Computed values

Compound  Symmetry  Case  Theory  Remark  Result
In2Te3(0001)  No. 167  film thickness 13.3 Å  r²SCAN  doubtful  work function 5.73 eV
PtSSe  P-3m1  sheet, 4 layers  r2SCAN+D3(BJ)  -  conduction band minimum below the vacuum level 4.27 eV
NbW5Mo4(110)  No. 123  film thickness 8.9 Å  r2SCAN+SOC  -  γ_surf 3.22 J/m²
BaSrSn2O4  No. 25  -  LDA  -  ΔEf -2.25 eV/atom
Al3AsSb2  No. 186  -  rSCAN  doubtful: it includes the strain energy of another functional's geometry  ΔEf -0.35 eV/atom
Mg3Ga  No. 187  neutral native Mg interstitial, simulation box of 48 atoms  HSE06  -  near-Fermi-level density of states (DOS, window half-width ≈ 0.4 eV) 0.339 states/eV per atom
Zn2ZrF8(001)  No. 12  film thickness 8.5 Å  PET-MAD-S 1.6 (machine-learned potential)  -  γ_surf 0.18 J/m²
Zn5S2Te3  I-4m2  Ga substituting for Zn (next to 4 S), 1 in 15  r2SCAN+D3(BJ)-ATM  -  theoretical largest gap near EF 1.210 eV; theoretical energy gap between occupied and unoccupied states 0.000 eV